formula	symmetry	system	theory	result
HfVSi	P4/nmm	(100)-oriented surface, 3.6 Å thick	DFT (r2SCAN)	average nearest-neighbor distance 2.523 Å; film thickness t from the outermost nuclear positions 1.963 Å; separation of the closest pair of atoms 2.471 Å
chalcopyrite MgSnAs2	-	(110)-oriented surface, 4.3 Å thick	DFT-PBE	average nearest-neighbor distance 2.559 Å; film thickness t from the outermost nuclear positions 3.024 Å; separation of the closest pair of atoms 2.538 Å
ZrTiN	Cmmm	(100)-oriented surface, 13.9 Å thick	DFT-PBEsol	average nearest-neighbor distance 2.118 Å; film thickness t from the outermost nuclear positions 12.90 Å; separation of the closest pair of atoms 1.999 Å
tetragonal LaC2	I4/mmm	(110) surface, 5.5 Å film	DFT (r2SCAN)	average nearest-neighbor distance 1.742 Å; film thickness t from the outermost nuclear positions 2.785 Å; separation of the closest pair of atoms 1.293 Å
ordered Ta0.5Nb0.5C	-	(110)-oriented slab, ~11 Å thick ({100} of the parent cubic lattice), outermost Nb replaced by Ti	DFT-PBEsol	average nearest-neighbor distance 2.161 Å; thickness excluding van der Waals radii 8.948 Å; nearest-neighbour separation between a substitutional atom and the host film 2.070 Å
SnSi2CGe2	Imm2	(010)-oriented surface, 7.7 Å thick	DFT-PBEsol	average nearest-neighbor distance 2.235 Å; film thickness t from the outermost nuclear positions 6.525 Å; separation of the closest pair of atoms 1.929 Å
wurtzite CdTe	P63mc	(10-10)-oriented surface, 4.0 Å thick	DFT-PBE	average nearest-neighbor distance 2.786 Å; film thickness t from the outermost nuclear positions 2.070 Å; separation of the closest pair of atoms 2.786 Å
rammelsbergite (NiAs2)	Pnnm	(010) surface, 5.8 Å film	DFT-PBEsol	average nearest-neighbor distance 2.310 Å; film thickness t from the outermost nuclear positions 4.268 Å; separation of the closest pair of atoms 2.304 Å
BiNbC2	R3m	2D slab, 4-layer-thick film	PBE+D3(BJ)	average nearest-neighbor distance 2.121 Å; thickness excluding van der Waals radii 25.07 Å; average layer spacing d_avg 7.131 Å
CrB-type VB	-	(001)-oriented surface, 8.9 Å thick	DFT-PBE	average nearest-neighbor distance 1.977 Å; film thickness t from the outermost nuclear positions 7.320 Å; separation of the closest pair of atoms 1.742 Å
In3Se2S	Cm	2D slab, 1-layer slab	PBE+D3(BJ)	average nearest-neighbor distance 2.594 Å; thickness excluding van der Waals radii 5.474 Å; a 3.966 Å; length of lattice vector b 20.55 Å
CdHgZnSe3	P3m1	(11-20)-oriented surface, 6.4 Å thick	DFT-PBE	average nearest-neighbor distance 2.542 Å; film thickness t from the outermost nuclear positions 4.787 Å; separation of the closest pair of atoms 2.423 Å
rock-salt YAs	Fm-3m	(001)-oriented surface, 23.0 Å thick	DFT (r2SCAN)	average nearest-neighbor distance 2.889 Å; film thickness t from the outermost nuclear positions 20.50 Å; separation of the closest pair of atoms 2.822 Å
TaMoGe2Si2	C2/m	(100)-oriented surface, 16.3 Å thick	DFT-PBEsol	average nearest-neighbor distance 2.629 Å; film thickness t from the outermost nuclear positions 14.88 Å; separation of the closest pair of atoms 2.527 Å
NbP	I41md	(110)-oriented surface, 8.3 Å thick	DFT-PBE	average nearest-neighbor distance 2.480 Å; film thickness t from the outermost nuclear positions 7.224 Å; separation of the closest pair of atoms 2.394 Å
AlBP2	-	2D slab	DFT-PBEsol	average nearest-neighbor distance 1.964 Å; thickness excluding van der Waals radii 0.000 Å; average nearest-neighbor distance around B (CN = 3) 1.911 Å; average nearest-neighbor distance around Al (CN = 3) 2.224 Å
Ag4WO4	I4/mmm	(001)-oriented surface, 9.7 Å thick	DFT (r2SCAN)	average nearest-neighbor distance 2.111 Å; film thickness t from the outermost nuclear positions 7.744 Å; separation of the closest pair of atoms 1.882 Å
GaAl4As3Sb2	R3m	(11-20)-oriented surface, 8.3 Å thick	DFT-PBEsol	average nearest-neighbor distance 2.507 Å; film thickness t from the outermost nuclear positions 7.316 Å; separation of the closest pair of atoms 2.427 Å
SrCd	Pm-3m	(110)-oriented surface, 11.2 Å thick	DFT (r2SCAN)	average nearest-neighbor distance 3.372 Å; film thickness t from the outermost nuclear positions 8.772 Å; separation of the closest pair of atoms 3.352 Å
CdSnPSb	R3m	(11-20)-oriented surface, 4.4 Å thick	DFT-PBE	average nearest-neighbor distance 2.558 Å; film thickness t from the outermost nuclear positions 2.739 Å; separation of the closest pair of atoms 2.457 Å
AlSb	-	(110)-oriented slab, t ≈ 8 Å, outermost Sb atoms replaced with P	DFT-PBEsol	average nearest-neighbor distance 2.548 Å; thickness excluding van der Waals radii 6.374 Å; nearest-neighbour separation between a substitutional atom and the host film 2.414 Å
ordered AlP0.25As0.75	Cm	(010)-oriented surface, 4.0 Å thick	DFT-PBE	average nearest-neighbor distance 2.369 Å; film thickness t from the outermost nuclear positions 2.601 Å; separation of the closest pair of atoms 2.304 Å
CdCl2	R-3m	sheet, 2 layers	PBE+D3(BJ)	average nearest-neighbor distance 2.654 Å; thickness excluding van der Waals radii 8.794 Å; average layer spacing d_avg 5.893 Å
KNaSe	Pnma	(100)-oriented surface, 8.1 Å thick	DFT-PBE	average nearest-neighbor distance 2.979 Å; film thickness t from the outermost nuclear positions 9.610 Å; separation of the closest pair of atoms 2.718 Å